DFT results

crystal, space group, case, functional, result
BaZn2Al, "R-3m, rhombohedral", -, DFT-LDA, mean density of states in a window of roughly ±0.2 eV centred on E_F 0.638 states/eV per atom; mean Fermi velocity ⟨v_F⟩ 4.912 10⁵ m/s
MoCo2, "Immm, orthorhombic", +1% (001) biaxial strain, DFT (PBEsol), mean density of states in a window of roughly ±0.2 eV centred on E_F 1.302 states/eV per atom; mean Fermi velocity ⟨v_F⟩ 2.774 10⁵ m/s; degree of spin polarisation around E_F -35.46 %; largest atomic spin magnetic moment 0.606 μB; strain energy 3.545 meV/atom; average in-plane stress (tensile positive) 4.740 GPa
VWRhNi, "Pmmm, orthorhombic", -, HSE06 hybrid DFT, "mean density of states in a window of roughly ±0.2 eV centred on E_F 0.433 states/eV per atom; mean Fermi velocity ⟨v_F⟩ 6.247 10⁵ m/s; modulus of rigidity (Hill average) 127.9 GPa; isotropic Young's modulus in the Voigt–Reuss–Hill (VRH) scheme 332.7 GPa; ν (Hill average) 0.300; speed of sound (longitudinal, polycrystalline) 5.957 km s⁻¹"
ZnCd3S2Se2, "R3m, rhombohedral", -, AM05, mean density of states in a window of roughly ±0.2 eV centred on E_F 0.209 states/eV per atom
TiB3, "C2/m, monoclinic", -, r2SCAN+rVV10, mean density of states in a window of roughly ±0.2 eV centred on E_F 0.191 states/eV per atom
BaScPd2Ga2, "P-3m1, trigonal", in the BaYPd2Ga2 lattice, r2SCAN+SOC, mean density of states in a window of roughly ±0.2 eV centred on E_F 0.786 states/eV per atom
Sc2Ir3Ga, R-3m, on the lattice of Y2Ir3Ga, r2SCAN meta-GGA, mean density of states in a window of roughly ±0.2 eV centred on E_F 0.668 states/eV per atom; direction-averaged ω_p 3.827 eV; unscreened plasma energy in the basal plane 2.949 eV; c-axis Drude plasma frequency 5.153 eV; orientation-averaged ρλ product 14.07 10⁻¹⁶ Ω m²; ρλ perpendicular to the c-axis 20.07 10⁻¹⁶ Ω m²
NbW2, "Cmme, orthorhombic", -, LAK, mean density of states in a window of roughly ±0.2 eV centred on E_F 0.468 states/eV per atom
YZr3, "P63/mmc, hexagonal", -, r2SCAN+SOC, mean density of states in a window of roughly ±0.2 eV centred on E_F 0.822 states/eV per atom
Y2FeZnC, P4/mmm, +3.6% uniaxial strain along [110], HSE12s, mean density of states in a window of roughly ±0.2 eV centred on E_F 0.404 states/eV per atom; strain energy 7.716 meV/atom; tension-positive uniaxial stress 3.910 GPa
MgZr3N, "Pmmm, orthorhombic", -, DFT-LDA, mean density of states in a window of roughly ±0.2 eV centred on E_F 0.596 states/eV per atom
La2Pd2SnAs, "P-6m2, hexagonal", -, DFT (PBEsol), mean density of states in a window of roughly ±0.2 eV centred on E_F 0.500 states/eV per atom; modulus of rigidity (Hill average) 32.75 GPa; isotropic Young's modulus in the Voigt–Reuss–Hill (VRH) scheme 87.51 GPa; elastic constant C11 165.0 GPa; elastic constant C12 104.7 GPa; elastic constant C13 59.32 GPa